Task: estimate the LDA result for hexagonal AgCo (space group P-6m2, hexagonal).
Answer: net magnetization 0.8 μ_B/atom

Task: estimate the GGA-PBEsol result for Pt4Pd3NiSi8 (space group Pm) (+1% biaxial strain in the (001) plane).
Answer: average DOS within approximately ±0.4 eV of the Fermi level 0.269 states/eV per atom and ⟨σ∥⟩ (tension positive) 2.887 GPa

Q: What does GGA-PBEsol give for cubic Cs3Rb (space group Fm-3m, cubic) (biaxial ε∥ = +2%, (111) plane)?
A: The mean atomic volume is 105 Å³/atom.

Task: estimate the LDA result for trigonal CdSSeZn (space group P3m1, trigonal).
Answer: lowest zone-center optical phonon frequency (negative if imaginary) 44.10 1/cm